Computed values

PtSSe (R3m), R3m order with 50% unlike pairs / r2SCAN+D3(BJ) / E_rel (reference: R-3m ordering, 25% unlike pairs): -1.274 meV/atom
rhombohedral ordered PbS0.5Te0.5 (R-3m, no. 166), ordered R3m structure with 50% unlike-atom pairs / PET-OMAD-S (machine-learned potential) / E_rel (reference: R-3m ordering, 25% unlike pairs): -1.367 meV/atom